We ran HSE06 on r²SCAN geometries on a Ga atom (bonded to 4 O; to 5 O without the defect; 2.46 Å from the defect) at an O vacancy (charge +2; the missing O was bonded to 3 Ga; nearest metals Ga at 1.7 Å, Ga at 1.9 Å, Ga at 2.5 Å, Ga at 3.3 Å and Zn at 3.3 Å) in non-crystalline Ga-Zn oxide of metal composition Ga:Zn = 2:1 (remark: such values missed their lab check; a learned potential made the glass; includes a lasting rearrangement of the glass) and found that its ⁷¹Ga quadrupole coupling C_Q (eQV_zz/h) is 34.9 MHz.
When a Ga atom (bonded to 4 O; 3.96 Å from the defect) at an O vacancy (charge 0; the missing O was bonded to 3 Ga; nearest metals Ga at 1.4 Å, Ga at 1.6 Å, Ga at 2.0 Å, Ga at 2.8 Å and Zn at 3.1 Å) in non-crystalline Ga-Zn oxide of metal composition Ga:Zn = 5:1 is calculated with r2SCAN (remark: such values missed their lab check; a learned potential made the glass), the ⁷¹Ga quadrupole coupling C_Q (eQV_zz/h) is 17.5 MHz and the η (EFG) is 0.25.
We ran HSE06 on r²SCAN geometries on a Ga atom (bonded to 4 O; 3.52 Å from the defect) at an O vacancy holding one H (charge -1; as H on metal; the missing O was bonded to 3 Ga; nearest metals Ga at 1.8 Å, Ga at 1.8 Å, Ga at 2.0 Å, Ga at 3.3 Å and Ga at 3.6 Å) in amorphous In-Ga oxide (In:Ga = 1:5) (remark: such values missed their lab check; a learned potential made the glass; metals trap two of the electrons, and in HSE06 such forms are almost never as stable as charge +1) and found that its ⁷¹Ga quadrupole coupling C_Q (eQV_zz/h) is -15.2 MHz.
We ran r2SCAN on a Ga atom (bonded to 4 O at 1.83 to 1.91 Å) (the highest in coupling of 3 such) in amorphous indium gallium zinc oxide with an atomic ratio of In:Ga:Zn = 1:4:1 (pristine structure from quench run 8) (remark: such values missed their lab check; a learned potential made the glass) and found that its ⁷¹Ga quadrupole coupling C_Q (eQV_zz/h) is 12.0 MHz and its η (EFG) is 0.89.
We ran LAK on r²SCAN geometries on a Ga atom (bonded to 4 O; 3.44 Å from the defect) at an O vacancy holding one H (charge -1; as H on metal; the missing O was bonded to 3 Ga; nearest metals Ga at 1.5 Å, Ga at 1.8 Å, Ga at 2.2 Å, Ga at 3.3 Å and Ga at 3.4 Å) in amorphous Ga2O3 (remark: such values missed their lab check; a learned potential made the glass; metals trap two of the electrons; the sign means little, as η is near 1) and found that its ⁷¹Ga quadrupole coupling C_Q (eQV_zz/h) is -18.5 MHz.